According to r2SCAN, ordered InTe0.5S0.5 in Pmn21 (uniaxial ε_[001] = +2%, ε⊥ = 0) has a wavenumber of the lowest-lying optical phonon at the Brillouin zone centre (negative if imaginary) of 35.88 1/cm, a ⟨ε∞⟩ of 9.776 and an isotropically averaged refractive index n(λ → ∞) of 3.127.
According to HSE06, YNi2Si2 in I4/mmm has a wavenumber of the lowest-lying optical phonon at the Brillouin zone centre (negative if imaginary) of 136.1 1/cm.
At the PBEsol level, LiZrIrSn in F-43m shows a wavenumber of the lowest-lying optical phonon at the Brillouin zone centre (negative if imaginary) of 155.8 1/cm, a mean phonon thermal conductivity κph at a temperature of 300 K of 12.44 W/(m·K), a direction-averaged lattice contribution to the thermal conductivity at room temperature with every element isotopically pure of 13.12 W/(m·K), a ⟨ε∞⟩ of 16.87, an isotropically averaged refractive index n(λ → ∞) of 4.108 and a birefringence (ne − no) of 0.000.
According to PBEsol, ordered AlP0.4As0.6 in I-4m2 (at 1.5 GPa) has a wavenumber of the lowest-lying optical phonon at the Brillouin zone centre (negative if imaginary) of 73.45 1/cm, a ⟨ε∞⟩ of 8.942 and an isotropically averaged refractive index n(λ → ∞) of 2.990.
According to HSE06, Ti3Fe2Ga in P4/mmm has a wavenumber of the lowest-lying optical phonon at the Brillouin zone centre (negative if imaginary) of 103.9 1/cm.
At the HSE06 level, CrAl4 in Im-3m shows a wavenumber of the lowest-lying optical phonon at the Brillouin zone centre (negative if imaginary) of -28.42 1/cm.
According to GFN1-xTB (tight binding), fluorite-type CoSi2 in Fm-3m (+4.5% shear strain between [110] and [001]) has a wavenumber of the lowest-lying optical phonon at the Brillouin zone centre (negative if imaginary) of 301.2 1/cm.
According to HSE06, Hf4CB3 in Pm-3m has a wavenumber of the lowest-lying optical phonon at the Brillouin zone centre (negative if imaginary) of 131.5 1/cm.
According to PET-OMat-S (machine-learned potential), NbPd2 in Immm (at 4 GPa) has a wavenumber of the lowest-lying optical phonon at the Brillouin zone centre (negative if imaginary) of 132.1 1/cm.
At the rVV10 level, MgAcSiBr in R-3m shows a wavenumber of the lowest-lying optical phonon at the Brillouin zone centre (negative if imaginary) of 36.53 1/cm.
At the r²SCAN+D3(BJ) level, SrV2O6 (strontium metavanadate) in C2/m shows a wavenumber of the lowest-lying optical phonon at the Brillouin zone centre (negative if imaginary) of 93.38 1/cm, a ⟨ε∞⟩ of 4.663 and an isotropically averaged refractive index n(λ → ∞) of 2.159.
According to r²SCAN+D3(BJ), HgSe in Pnma (-0.75% biaxial strain in the (100) plane) has a wavenumber of the lowest-lying optical phonon at the Brillouin zone centre (negative if imaginary) of 15.47 1/cm.
According to PET-OMAD-S (machine-learned potential), Ti2TaMo3 in Cmmm (under uniaxial strain of +1% in the [100] direction) has a wavenumber of the lowest-lying optical phonon at the Brillouin zone centre (negative if imaginary) of 116.3 1/cm.
At the r2SCAN level, ordered Sn0.8Ge0.2S in R-3m shows a wavenumber of the lowest-lying optical phonon at the Brillouin zone centre (negative if imaginary) of -105.7 1/cm.
According to rVV10, HfSn3SSe7 in P3m1 (+2.4% biaxial strain in the (0001) plane) has a wavenumber of the lowest-lying optical phonon at the Brillouin zone centre (negative if imaginary) of 15.04 1/cm.
At the r2SCAN level, SrCa2LaNi in P4/mmm shows a wavenumber of the lowest-lying optical phonon at the Brillouin zone centre (negative if imaginary) of 55.27 1/cm.